Computed values

- wurtzite aluminum nitride, Ta replacing Al, charge -1, spin 3/2, about Cs symmetry, nucleus: Ta with 5 N at 2.08 to 2.79 Å, part of the defect and with the most spin: r2SCAN on HSE06 geometries (remark: transition-metal guests' couplings missed their lab check; sensitive to the k-mesh; rough, as it's sensitive to the k-mesh; the orbital term is left out, and may be large; the isotropic part lacks core polarization; in a test radical the isotropic part was over 25% off the all-electron value) axial ¹⁸¹Ta hyperfine coupling b (A∥ = a + 2b) 27.4 MHz
- m-hafnia, C–Ta defect pair (C$_{\mathrm{O}}$–Ta$_{\mathrm{Hf}}$), charge -2, spin 1/2, on the O site with 4 Hf at a mean 2.20 Å, about C1 symmetry, nucleus: Ta with 1 C at 2.03 Å and 6 O at 2.08 to 2.28 Å, part of the defect and with the most spin: r2SCAN on HSE06 geometries (remark: transition-metal guests' couplings missed their lab check; the orbital term is left out, and may be large; the isotropic part lacks core polarization; in a test radical the isotropic part was over 25% off the all-electron value) axial ¹⁸¹Ta hyperfine coupling b (A∥ = a + 2b) -46.0 MHz
- ordered Hf$_{0.5}$Zr$_{0.5}$O$_{2}$ (space group Pc), Al–Ta defect pair (Al$_{\mathrm{Hf}}$–Ta$_{\mathrm{Hf}}$), polar orthorhombic phase, Hf and Zr in alternate (001) planes, charge -1, spin 1/2, about C1 symmetry, nucleus: Ta with 7 O at 1.97 to 2.34 Å, part of the defect and with the most spin: DD-PBE0 on HSE06 geometries (remark: transition-metal guests' couplings missed their lab check; the orbital term is left out, and may be large; the isotropic part lacks core polarization) axial ¹⁸¹Ta hyperfine coupling b (A∥ = a + 2b) -75.4 MHz